Calculations on a Ga atom (neighbours O at 1.88, 1.88, 1.92 and 2.03 Å; H at 1.69 Å; nearest metal Ga at 3.01 Å; 1.69 Å from the defect) at an O vacancy holding one H (charge -1; as H on metal; the missing O was bonded to 1 In, 1 Ga and 1 Zn; nearest metals Ga at 1.7 Å, Zn at 1.7 Å, In at 2.4 Å, Ga at 2.6 Å and In at 2.9 Å) in amorphous form of InGaZnO4 with HSE06 on r²SCAN geometries (remark: such values missed their lab check; a learned potential made the glass; it may ionize in a larger cell; metals trap two of the electrons, and in HSE06 such forms are almost never as stable as charge +1) yield a C_Q (e²qQ/h) of ⁷¹Ga of -11.1 MHz and an asymmetry η_Q of the quadrupole coupling tensor of 0.85.
Calculations on a Ga atom (bonded to 4 O; 2.98 Å from the defect) at an O vacancy (charge 0; the missing O was bonded to 3 Ga; nearest metals Ga at 1.3 Å, Ga at 1.4 Å, Ga at 3.0 Å, Ga at 3.2 Å and Ga at 3.5 Å) in gallium zinc oxide (amorphous, 5 Ga per 1 Zn) with HSE06 on r²SCAN geometries (remark: such values missed their lab check; a learned potential made the glass; includes a lasting rearrangement of the glass) yield a C_Q (e²qQ/h) of ⁷¹Ga of 16.5 MHz.
With HSE06 on r²SCAN geometries, we obtain for a Ga atom (bonded to 4 O at 1.78 to 1.89 Å) (the higher in coupling of 2 such) in gallium zinc oxide (amorphous, 1 Ga per 1 Zn) (defect-free, quenched sample 4) (remark: such values missed their lab check; a learned potential made the glass; the sign means little, as η is near 1) a C_Q (e²qQ/h) of ⁷¹Ga of 18.9 MHz.
With HSE06 on r²SCAN geometries, we obtain for a Ga atom (bonded to 4 O; to 5 O without the defect; 2.30 Å from the defect) at an O vacancy (charge 0; the missing O was bonded to 3 Ga; nearest metals Ga at 1.5 Å, Ga at 1.6 Å, Ga at 2.3 Å, In at 3.5 Å and Ga at 3.7 Å) in amorphous In-Ga oxide (In:Ga = 1:5) (remark: such values missed their lab check; a learned potential made the glass) a C_Q (e²qQ/h) of ⁷¹Ga of 24.5 MHz.
With r2SCAN, we obtain for a Ga atom (neighbours O at 1.81, 1.86 and 1.87 Å; H at 1.63 Å; nearest metal Ga at 2.95 Å; 1.63 Å from the defect) at an O vacancy holding one H (charge +1; as H on metal; the missing O was bonded to 3 Ga and 1 Zn; nearest metals Ga at 1.8 Å, Ga at 2.0 Å, Ga at 2.4 Å, Zn at 2.6 Å and Ga at 3.6 Å) in amorphous In-Ga-Zn oxide (In:Ga:Zn = 1:4:1) (remark: such values missed their lab check; a learned potential made the glass) a C_Q (e²qQ/h) of ⁷¹Ga of -18.1 MHz and an asymmetry η_Q of the quadrupole coupling tensor of 0.68.
Calculations on a Ga atom (bonded to 4 O; 2.68 Å from the defect) at interstitial H (charge -1; as a hydroxyl; nearest metals Zn at 2.3 Å, Zn at 2.4 Å, In at 2.6 Å, Ga at 2.6 Å and Ga at 2.7 Å) in amorphous phase of In-Ga-Zn-O with 2:3:1 cation stoichiometry with HSE06 on r²SCAN geometries (remark: such values missed their lab check; a learned potential made the glass; metals trap two of the electrons, and in HSE06 such forms are almost never as stable as charge +1; includes a lasting rearrangement of the glass) yield a C_Q (e²qQ/h) of ⁷¹Ga of 8.9 MHz.
With r2SCAN, we obtain for a Ga atom (bonded to 4 O; 3.67 Å from the defect) at an O vacancy (charge +2; the missing O was bonded to 1 Ga and 3 Zn; nearest metals Zn at 2.2 Å, Ga at 2.3 Å, Zn at 2.5 Å, Zn at 2.6 Å and Ga at 3.1 Å) in amorphous In-Ga-Zn oxide (In:Ga:Zn = 1:3:6) (remark: such values missed their lab check; a learned potential made the glass; includes a lasting rearrangement of the glass) a C_Q (e²qQ/h) of ⁷¹Ga of 12.5 MHz and an asymmetry η_Q of the quadrupole coupling tensor of 0.73.
Calculations on a Ga atom (bonded to 4 O at 1.80 to 1.88 Å) in amorphous In-Ga oxide (In:Ga = 1:1) (defect-free, quenched sample 5) with r2SCAN (remark: such values missed their lab check; a learned potential made the glass) yield a C_Q (e²qQ/h) of ⁷¹Ga of 12.8 MHz and an asymmetry η_Q of the quadrupole coupling tensor of 0.48.
With r2SCAN, we obtain for a Ga atom (bonded to 4 O at 1.85 to 1.89 Å) in gallium zinc oxide (amorphous, 1 Ga per 2 Zn) (defect-free, quenched sample 7) (remark: such values missed their lab check; a learned potential made the glass; the sign means little, as η is near 1) a C_Q (e²qQ/h) of ⁷¹Ga of -10.4 MHz and an asymmetry η_Q of the quadrupole coupling tensor of 0.94.
With r2SCAN, we obtain for a Ga atom (bonded to 4 O; 3.09 Å from the defect) at interstitial H (charge +1; as a hydroxyl; nearest metals Zn at 2.3 Å, Ga at 2.4 Å, Ga at 2.9 Å, Zn at 3.0 Å and Ga at 3.1 Å) in gallium zinc oxide (amorphous, 2 Ga per 1 Zn) (remark: such values missed their lab check; a learned potential made the glass; includes a lasting rearrangement of the glass) a C_Q (e²qQ/h) of ⁷¹Ga of -12.4 MHz and an asymmetry η_Q of the quadrupole coupling tensor of 0.24.
With r2SCAN, we obtain for a Ga atom (bonded to 4 O; to 5 O without the defect; 2.20 Å from the defect) at an O vacancy holding one H (charge -1; as H on metal; the missing O was bonded to 1 In, 2 Ga and 1 Zn; nearest metals Ga at 1.8 Å, Ga at 2.2 Å, In at 2.5 Å, Ga at 3.0 Å and Zn at 3.2 Å) in amorphous In-Ga-Zn oxide (In:Ga:Zn = 3:2:1) (remark: such values missed their lab check; a learned potential made the glass; it may ionize in a larger cell; metals trap two of the electrons, and in HSE06 such forms are almost never as stable as charge +1; includes a lasting rearrangement of the glass) a C_Q (e²qQ/h) of ⁷¹Ga of 24.9 MHz and an asymmetry η_Q of the quadrupole coupling tensor of 0.68.
Calculations on a Ga atom (bonded to 4 O; 3.61 Å from the defect) at an O vacancy holding one H (charge -1; as H on metal; the missing O was bonded to 1 In and 3 Zn; nearest metals Zn at 1.7 Å, In at 1.8 Å, Zn at 2.2 Å, Zn at 2.5 Å and Zn at 3.5 Å) in amorphous phase of In-Ga-Zn-O with 1:1:2 cation stoichiometry with r2SCAN (remark: such values missed their lab check; a learned potential made the glass; it may ionize in a larger cell; metals trap two of the electrons, and in HSE06 such forms are almost never as stable as charge +1) yield a C_Q (e²qQ/h) of ⁷¹Ga of -16.6 MHz and an asymmetry η_Q of the quadrupole coupling tensor of 0.68.
With HSE06 on r²SCAN geometries, we obtain for a Ga atom (neighbours O at 1.75, 1.79 and 1.82 Å; nearest metal Ga at 2.84 Å; 2.15 Å from the defect) at an O vacancy (charge +2; the missing O was bonded to 2 Ga; nearest metals Ga at 2.2 Å, Ga at 2.7 Å, Ga at 2.9 Å, In at 3.4 Å and In at 3.5 Å) in amorphous In-Ga oxide (In:Ga = 1:2) (remark: such values missed their lab check; a learned potential made the glass) a C_Q (e²qQ/h) of ⁷¹Ga of 64.3 MHz and an asymmetry η_Q of the quadrupole coupling tensor of 0.49.
With r2SCAN, we obtain for a Ga atom (bonded to 4 O; 3.36 Å from the defect) at an O vacancy with one H 4.4 Å away (charge +1; as H on metal; the missing O was bonded to 1 In and 2 Ga; the metals nearest to the vacant site are Ga at 2.1 Å, Ga at 2.5 Å, In at 2.7 Å, In at 3.1 Å and Ga at 3.2 Å) in indium gallium oxide (amorphous, 2 In per 1 Ga) (remark: such values missed their lab check; a learned potential made the glass; the sign means little, as η is near 1) a C_Q (e²qQ/h) of ⁷¹Ga of 17.2 MHz and an asymmetry η_Q of the quadrupole coupling tensor of 0.95.
With HSE06 on r²SCAN geometries, we obtain for a Ga atom (bonded to 4 O; 3.11 Å from the defect) at interstitial H (charge +1; as a hydroxyl; nearest metals Ga at 2.4 Å, Ga at 2.7 Å, Ga at 3.1 Å, Ga at 3.3 Å and Ga at 3.3 Å) in amorphous form of Ga2O3 (remark: such values missed their lab check; a learned potential made the glass) a C_Q (e²qQ/h) of ⁷¹Ga of -22.3 MHz.
Calculations on a Ga atom (bonded to 4 O; 3.18 Å from the defect) at an O vacancy with two H 2.2 and 4.7 Å away (charge +2; as one H on metal and a hydroxyl; the missing O was bonded to 2 In, 1 Ga and 1 Zn; the metals nearest to the vacant site are Zn at 2.0 Å, Ga at 2.1 Å, In at 2.5 Å, In at 2.9 Å and Ga at 3.2 Å) in amorphous In-Ga-Zn oxide (In:Ga:Zn = 1:2:1) with LAK on r²SCAN geometries (remark: such values missed their lab check; a learned potential made the glass) yield a C_Q (e²qQ/h) of ⁷¹Ga of 14.7 MHz.
Calculations on a Ga atom (bonded to 4 O at 1.82 to 1.89 Å) (the higher in coupling of 2 such) in amorphous phase of In-Ga-Zn-O with 3:1:1 cation stoichiometry (defect-free, quenched sample 8) with r2SCAN (remark: such values missed their lab check; a learned potential made the glass) yield a C_Q (e²qQ/h) of ⁷¹Ga of 14.7 MHz and an asymmetry η_Q of the quadrupole coupling tensor of 0.69.
Calculations on a Ga atom (neighbours O at 1.81, 1.84 and 1.90 Å; H at 1.59 Å; nearest metal Zn at 2.95 Å; 1.59 Å from the defect) at an O vacancy holding one H (charge -1; as H on metal; the missing O was bonded to 2 In and 1 Ga; nearest metals In at 1.8 Å, In at 1.8 Å, Ga at 2.1 Å, In at 3.1 Å and Ga at 3.2 Å) in amorphous In-Ga-Zn oxide (In:Ga:Zn = 4:2:3) with HSE06 on r²SCAN geometries (remark: such values missed their lab check; a learned potential made the glass; it may ionize in a larger cell; metals trap two of the electrons, and in HSE06 such forms are almost never as stable as charge +1) yield a C_Q (e²qQ/h) of ⁷¹Ga of 31.1 MHz and an asymmetry η_Q of the quadrupole coupling tensor of 0.43.